## wurtzite gallium nitride (P6_3mc), (Ca_Ga + Mg_Ga) complex, charge 0, spin 1, about C1 symmetry, nucleus: Ga with 4 N at 1.92 to 1.95 Å, 1.93 Å from the atom with the most spin
DFT-HSE06 results
remark: the isotropic part lacks core polarization
⁶⁹Ga principal hyperfine coupling constant (smallest in magnitude): -50.0 MHz
intermediate-magnitude principal value of the ⁶⁹Ga hyperfine tensor: -51.4 MHz
principal value of A(⁶⁹Ga) with the greatest magnitude: -52.2 MHz

## cubic gallium phosphide, point defect Sb_Ga, charge -1, spin 1/2, about C3v symmetry, nucleus: Ga with 4 P at 2.36 Å, 8.34 Å from the atom with the most spin, mean of 3 alike
DFT-HSE06 results
remark: the isotropic part lacks core polarization
⁶⁹Ga principal hyperfine coupling constant (smallest in magnitude): 32.9 MHz
intermediate-magnitude principal value of the ⁶⁹Ga hyperfine tensor: 33.1 MHz
principal value of A(⁶⁹Ga) with the greatest magnitude: 36.9 MHz

## β-gallium(III) oxide (C2/m), (Al_Ga + Ti_Ga) complex, charge 0, spin 1/2, on the Ga site with 6 O at a mean 2.00 Å and the Ga site with 6 O at a mean 2.00 Å, about C1 symmetry, nucleus: Ga with 4 O at 1.83 to 1.87 Å, 3.29 Å from the atom with the most spin
DFT-HSE06 results
remark: rough, as it's sensitive to the k-mesh; the isotropic part lacks core polarization
⁶⁹Ga principal hyperfine coupling constant (smallest in magnitude): 42.8 MHz
intermediate-magnitude principal value of the ⁶⁹Ga hyperfine tensor: 43.5 MHz
principal value of A(⁶⁹Ga) with the greatest magnitude: 47.5 MHz

## cubic gallium arsenide, (Ga_As + S_As) complex, charge 0, spin 1/2, about C1 symmetry, nucleus: Ga with 1 Ga at 2.38 Å, 2 As at 2.47 to 2.49 Å and 1 S at 2.52 Å, 2.38 Å from the atom with the most spin
DFT-HSE06 results
remark: sensitive to the k-mesh; the isotropic part lacks core polarization
⁶⁹Ga principal hyperfine coupling constant (smallest in magnitude): -42.2 MHz
intermediate-magnitude principal value of the ⁶⁹Ga hyperfine tensor: -57.9 MHz
principal value of A(⁶⁹Ga) with the greatest magnitude: -60.4 MHz